Computed values

Crystal  Symmetry  System  Functional  Remark  Result
Er2Fe3Al  R-3m  (0001) surface  r2SCAN  -  surface energy σ 1.67 J m⁻²
Ge3SiTe4  R3m  -  r2SCAN+rVV10  -  incompressibility 37 GPa
Ta2BC  R-3m  -  r2SCAN  -  mean atomic volume 11.6 A^3/atom
BaLaSmCuO5  Cmmm  -  r2SCAN+U  4f moments left out; the magnetic order is undecided  net magnetization 0.11 μB/atom
Nd5AlTe4 (neodymium aluminum telluride)  I4/m  -  r2SCAN+rVV10, harmonic  -  ω_min at cell-doubling q-points (r2SCAN, negative if imaginary) 35 cm-1; ω_max(Γ) (r2SCAN, no LO-TO splitting) 262 cm-1; frequency of the lowest-lying optic mode at the Brillouin-zone centre (r²SCAN, imaginary taken as negative) 54 cm-1; ⟨ωph⟩ (r2SCAN) 116 cm-1; zero-point energy EZP from r2SCAN phonons 21.6 meV per atom; band-edge frequency ratio f_upper/f_lower of the first phononic bandgap calculated with r2SCAN (1 if no gap exists) 1.38
CdSiAsP  I212121  -  Boltzmann equation in r2SCAN  -  directionally averaged lattice thermal conductivity κL at 300 K from the r2SCAN phonon BTE 8.79 W/(m·K); lowest principal lattice thermal conductivity at 300 K from the phonon Boltzmann equation with r2SCAN force constants 8.37 W/(m·K); ratio of maximum to minimum directional lattice thermal conductivity at 300 K from the Boltzmann transport equation with the r2SCAN functional 1.10; average phonon linewidth-to-frequency ratio at 300 K from the Boltzmann transport equation with r2SCAN 1.00 %; relative coherence contribution to the lattice thermal conductivity at 300 K (BTE, r2SCAN) 1.00 %
CuAu-ordered GaAlAs2  P-4m2  -  HSE06  -  calculated bandgap 1.82 eV
Ca4GdSe5  I4/m  -  r2SCAN  -  net magnetization 0.00 μB/atom
MgHg2Se3 (magnesium mercury selenide)  Imm2  -  a fit to the RPA's screening (on r2SCAN's bands)  -  range-separation parameter of the model dielectric function 1.14 Å⁻¹
silicon disulfide (SiS2)  P21/c  -  strained cells' stresses (r2SCAN+rVV10)  -  longitudinal modulus CL as entered in AMSET 35 GPa
HoCo4Ni intermetallic  P-6m2  -  r2SCAN  4f moments left out  net magnetization 1.12 μB/atom
GeH3Cl  Cmc21  -  HSE06  -  calculated smallest direct gap 6.02 eV